Formula  Space group  Case  Theory  Remark  Result  measured
ordered ScSi$_{0.25}$Ge$_{0.75}$  Cm, no. 8  ordered, space group Imm2  r2SCAN  -  volume 19 Å³/atom  -
beta-As2Te3  R-3m  +2.25% biaxial strain in the (0001) plane, other dimensions held  r²SCAN+D3(BJ)  -  calculated band gap 0.2 eV  unstrained As2Te3 (monoclinic, C2/m): band gap = 1.0 eV (0 K)
Mg4La4CdHg3In4  P-43m  on the lattice of Mg4La4Zn3CdIn4  PET-OMat-S (machine-learned potential)  -  shear modulus (Hill average) 20.75 GPa; Young's modulus (Hill average) 55.96 GPa; elastic constant C11 82.58 GPa; elastic constant C12 50.85 GPa; elastic constant C44 24.84 GPa; Poisson's ratio (Hill average) 0.348  -
BeCdZnSe$_{3}$  Imm2, no. 44  uniaxial [010] strain of -1.2%  r2SCAN  -  volume 22 Å³/atom  -
NaAg$_{3}$C$_{4}$N$_{4}$S$_{4}$  P1, no. 1  -  r2SCAN  doubtful  mean electron effective mass 1.95 m_e  -
Zr$_{2}$Ti$_{2}$Ru$_{3}$N$_{7}$  R3m, no. 160  (0001)-plane biaxial strain: -1.5%, cell clamped out of plane  PET-MAD-S 1.6 (machine-learned potential)  -  energy relative to the unstrained cell 9.548 meV/atom; mean in-plane stress, positive in tension -10.36 GPa  -
Cu$_{6}$GeO$_{8}$  Fm-3m, no. 225  under 6 GPa pressure  revTPSS  -  density of states within about 0.4 eV of the Fermi level 0.413 states/eV per atom  -
BeCdSiO$_{4}$  I-4, no. 82  -  PBEsol+D3(BJ)  -  mean electron effective mass 0.42 m_e  -